Computed values

Fe₃CoNi [P4mm, No. 99], (1 1 0) face, slab thickness = 3.5 Å; r²SCAN; mean density of states in a window of roughly ±0.2 eV centred on EF 0.838 states/eV per atom; highest spin magnetic moment among all atomic sites 3.098 Bohr magnetons
Sc₄FeRh₃ [I4/mmm, No. 139], neutral scandium antisite on the rhodium site (ScRh) (site 2 of 2), supercell of 32 atoms; HISS (remark: doubtful: the average over energy may be far from the value at the Fermi level itself, and can even change the other way); mean density of states in a window of roughly ±0.4 eV centred on EF 0.301 states/eV per atom
rhombohedral LaGaO3 [R-3c], V substituting for Ga, 1 in 8; GGA-PBEsol; substitutional energy -0.79 eV
Ca4In8O15N [P1]; PBE0; calculated energy separation between the highest filled and lowest empty states 2.697 eV; highest spin magnetic moment among all atomic sites 0.703 Bohr magnetons
HgP₂ [Pna2₁, No. 33], (1 0 0) face, slab thickness = 4.9 Å; GAM; electron affinity (EA) 3.44 eV
Na₄LiSbO₅ [Cm, No. 8]; HSE06; calculated bandgap energy 3.61 eV
Mg3Zn8Ga [Cm], neutral Zn vacancy (site 4 of 6), 36-atom cell, from the pure elements; r²SCAN; formation energy 0.33 eV
Ta16V2N9 [C2/m], close pair; BEEF-vdW; mean density of states in a window of roughly ±0.4 eV centred on EF 0.427 states/eV per atom
Ca₃SiO [Imma, No. 74], calcium-site chromium (CrCa) (10-fold site), 16.7% Cr doping; SCAN+rVV10; net magnetic moment of the simulation cell (spin only) 4.016 Bohr magnetons; highest spin magnetic moment among all atomic sites 3.799 Bohr magnetons
TbH₂O₂Cl [P2₁/m, No. 11], (0 1 0) face, slab thickness = 5.4 Å; GGA-PBEsol (remark: not the ground state); film thickness measured between the outermost atomic centers 6.101 Å; minimum nearest-neighbour distance 0.970 Å
K₂VBr₆ [C2/m, No. 12], (0 0 1) face, slab thickness = 11.8 Å; GGA-PBEsol; surface energy per unit area 0.07 J/m^2
Y₃Zn₂Ga, (110) surface slab, around 8 angstroms thick, outermost gallium swapped out for indium; mBEEF; mean density of states in a window of roughly ±0.2 eV centred on EF 0.760 states/eV per atom
MgY8S4 [I4/m], (101) surface, 7.3 Å film; SOGGA; mean density of states in a window of roughly ±0.2 eV centred on EF 0.891 states/eV per atom
Ti₁₆Cu₂Ag₉ [C2/m, No. 12], near configuration; r²SCAN+D3(BJ)+SOC; mean density of states in a window of roughly ±0.4 eV centred on EF 0.760 states/eV per atom; pair interaction energy E_int (negative values indicate attraction) 0.030 eV
Ga₂O₃ (gallium(III) oxide) [Pbcn, No. 60], (1 0 0) face, slab thickness = 7.4 Å; HSE06; calculated bandgap energy 4.18 eV [observed: bulk Ga2O3 (β, C2/m): optical gap 4.7 eV (single crystal, (100) face, UV transmission)]
CoIn₂O₄ (cobalt indate) [Fd3̄m, No. 227]; PBEsol0 (remark: doubtful); calculated largest spacing between adjacent energy levels near the Fermi level 2.710 eV
Li₂HCl [R3̄m, No. 166], (112̄0) face, slab thickness = 11.6 Å; r²SCAN; surface energy per unit area 0.31 J/m^2
TlNO₂ (thallium nitrite) [P3₁21, No. 152], (101̄0) face, slab thickness = 15.9 Å; HSE12s (remark: doubtful: it includes the strain energy of another functional's geometry); surface energy per unit area 0.05 J/m^2
MgTiN₂ [R3̄m, No. 166], (112̄0) face, slab thickness = 10.5 Å; HSE06; mean nearest-neighbour distance 2.018 Å; film thickness measured between the outermost atomic centers 8.982 Å; minimum nearest-neighbour distance 1.903 Å
Sr₃AgIn [Cmcm, No. 63], (0 0 1) face, slab thickness = 8.5 Å; GGA-PBEsol; work function Φ 2.94 eV
Ga₃N₂P [C2, No. 5], (1 0 0) face, slab thickness = 15.2 Å; GGA-PBEsol; surface energy per unit area 0.98 J/m^2
UO₂Br [Cmcm, No. 63], freestanding sheet, number of layers: 1; r²SCAN+D3(BJ); ionisation energy 6.08 eV
6R-tantalum disulfide, tantalum-site tin (SnTa) (site 2 of 2), 1 of 8 replaced; PET-MAD-S 1.6 (machine-learned potential) (remark: doubtful: it includes the strain energy of another functional's geometry); substitutional energy 3.60 eV
RhAsS [Pmn2₁, No. 31], (1 0 0) face, slab thickness = 9.1 Å; MACE-MPA-0 (machine-learned potential); surface energy per unit area 1.20 J/m^2